First-principles data

Task: estimate the r2SCAN result for trigonal Mn2Ru3Ga4 (P-3m1, No. 164).
Answer: volume 13.9 Å³/atom

Q: What does r2SCAN give for orthorhombic SrCaCd4 (Imm2, No. 44)?
A: The formation energy is -0.37 eV/atom.

Q: What does r2SCAN+rVV10 give for TbBiCl6 (C2)?
A: The volume is 30.5 Å³/atom.

Task: estimate the r2SCAN+U result for tetragonal Sr5Mn5O13 (P4/m, No. 83).
Answer: density 5.40 g/cm³ and energy above competing phases 4 meV/atom

Task: estimate the LDA result for the (310) surface of Mo5Cr4 (I4/mmm) (no spin).
Answer: surface energy 3.53 J/m2

Q: What does r2SCAN give for monoclinic GdSbO4 (C2/c, No. 15)?
A: The formation energy is -2.53 eV/atom.

Task: estimate the r2SCAN+U result for triclinic Zn2FeV3O11 (P-1, No. 2).
Answer: volume 12.2 Å³/atom

Q: What does r2SCAN give for Pd3Pt2Sb (Cmmm)?
A: The net magnetic moment is 0.00 μB/atom.

Task: estimate the r2SCAN result for the (311) surface of CuInAl4S8 (F-43m) (remark: may be polar).
Answer: surface energy 0.68 J/m2

Q: What does HSE06+D3 give for orthorhombic C2S2F4 (Pbca, No. 61)?
A: The volume is 15.9 Å³/atom.

Q: What does r2SCAN+rVV10 give for tetragonal CsSn2Br5 (I4/mcm, No. 140)?
A: The bulk modulus is 15 GPa.

Q: What does r2SCAN give for the (20-25) surface of Mg2PtCu3 (R-3m)?
A: The work function is 3.87 eV.

Q: What does PBEsol give for the (21-32) surface of hexagonal LaNi3Cu2 (P6/mmm, No. 191) (non-spin-polarized)?
A: The work function is 3.89 eV.

Task: estimate the r2SCAN, against HSE06's band edges result for an interstitial H atom in cubic Sm3Cu3Sb4 (I-43d, No. 220).
Answer: formation energy of interstitial H⁺ at the valence-band top 1.12 eV

Task: estimate the r2SCANh result for monoclinic Ga24ZrSi5O48 (P2/m, No. 10).
Answer: theoretical band gap with spin-orbit coupling 4.35 eV, density 5.38 g/cm³ and energy above competing phases 71 meV/atom

Task: estimate the r2SCAN+U+rVV10 result for the (1-11) surface of triclinic Zr5Sn5O14 (P1, No. 1).
Answer: surface energy 0.77 J/m2